Calculated properties

## InMo₇(P₂O₇)₈ (space group P-1)
r2SCAN+U results
largest atom-resolved magnetic moment: 1.15 Bohr magnetons
spontaneous magnetization: 0.15 T
energy of the lowest non-ferromagnetic order relative to the ferromagnetic state: 1 meV per magnetic atom

## ScFe2 (space group Fd-3m), (331) surface
r2SCAN results
surface energy per unit area: 2.10 J m⁻²

## BaZnAsF (space group P4/nmm)
HSE06 results
hole Fermi surface complexity factor (HSE06): 3.2
hole mass mh along the lowest-mass direction with the HSE06 hybrid functional: 0.36 m0
smallest HSE06-calculated vertical energy distance from the hole band to the next band near the VB edge: 0.20 eV
assured p-type complexity factor at the HSE06 level: 3.2
assured m*_DOS,h (HSE06): 1.19 m0

## norbergite-type Fe₃BO₆, neutral Fe vacancy defect (v_Fe), Fe-rich
r2SCAN+U results
defect formation energy: 7.37 eV

## TbY₂Ni (space group Pnma), (010) surface
r2SCAN results
work function: 2.92 eV

## beta-V₂N (space group P-31m), dilute Co impurity
r2SCAN results
enthalpy of solution of Co substituting for V: 1.59 eV
solution energy of Co on the V site at saturation: 1.59 eV
volume change per Co atom substituting for V: -1.0 Å³

## Ag₈Cu₈Hg₈FeGe₇S₃₂ (space group I-4)
r2SCAN results
largest atom-resolved magnetic moment: 3.44 Bohr magnetons
spontaneous magnetization: 0.03 T
Fermi-level spin polarization magnitude: 95 %
energy of the lowest non-ferromagnetic order relative to the ferromagnetic state: 16 meV per magnetic atom

## GdSiI (space group P-3m1)
r2SCAN+rVV10 results
modulus of rigidity: 16 GPa
elastic modulus: 42 GPa

## MgSb₂O₆ (space group P4₂/mnm)
HSE06 with spin-orbit coupling where it matters, over all directions results
electron effective mass: 0.32 m0

## Tc₂FeRh (space group I-4m2)
r2SCAN results
net magnetic moment μ: 0.00 μB/atom

## CdZn₂Se₃ (space group Cc), Ag incorporated on the Cd sublattice (Ag_Cd)
r2SCAN+rVV10, against HSE06's band edges results
acceptor transition level relative to the valence band maximum: 0.62 eV
deepest defect level measured from the nearest band edge: 0.62 eV

## VSi2 (space group Fddd)
r2SCAN results
E_form: -0.43 eV per atom
experiment: VSi2 (P6222): formation enthalpy -30 kcal/mol (298 K)